Simulation summary

tetragonal Zn2SnSe4 (space group I-42m, tetragonal) (at 300 K) was studied in r2SCAN+rVV10, where its median mean free path (MFP) of heat-conducting phonons equals 73 nm, its thermal-conductivity-weighted median phonon group velocity equals 1.9 km/s and its median relaxation time of heat-carrying phonons equals 37 ps.
cubic Cd4Be3Si3O12S (space group P-43n, cubic) (at 300 K) was studied in r2SCAN, where its median mean free path (MFP) of heat-conducting phonons equals 160 nm, its thermal-conductivity-weighted median phonon group velocity equals 2.6 km/s and its median relaxation time of heat-carrying phonons equals 37 ps.
Within r2SCAN, marcasite-type OsAs2 (at 600 K) is found to have a median mean free path (MFP) of heat-conducting phonons of 29 nm, a thermal-conductivity-weighted median phonon group velocity of 2.8 km/s and a median relaxation time of heat-carrying phonons of 10 ps.
CdSbS2Cl (space group Pnma) (at 300 K) was studied in r2SCAN, where its median mean free path (MFP) of heat-conducting phonons equals 9.4 nm, its thermal-conductivity-weighted median phonon group velocity equals 1.8 km/s and its median relaxation time of heat-carrying phonons equals 4.7 ps.
Within r2SCAN, clinopyroxene CaZnGe2O6 (space group C2/c) (at 600 K) is found to have a median mean free path (MFP) of heat-conducting phonons of 9.1 nm, a thermal-conductivity-weighted median phonon group velocity of 3.1 km/s and a median relaxation time of heat-carrying phonons of 2.8 ps.
monoclinic chromium thiophosphate (CrPS4) (space group C2/m, monoclinic) (at 300 K) was studied in r2SCAN+rVV10, where its median mean free path (MFP) of heat-conducting phonons equals 80 nm, its thermal-conductivity-weighted median phonon group velocity equals 3.0 km/s and its median relaxation time of heat-carrying phonons equals 26 ps.
NaCl-type calcium telluride (at 300 K) was studied in r2SCAN+rVV10, where its median mean free path (MFP) of heat-conducting phonons equals 50 nm, its thermal-conductivity-weighted median phonon group velocity equals 2.1 km/s and its median relaxation time of heat-carrying phonons equals 26 ps.
tetragonal Sr2SiO3Cl2 (space group I4/m, tetragonal) (at 300 K) was studied in r2SCAN, where its median mean free path (MFP) of heat-conducting phonons equals 12 nm, its thermal-conductivity-weighted median phonon group velocity equals 2.2 km/s and its median relaxation time of heat-carrying phonons equals 3.8 ps.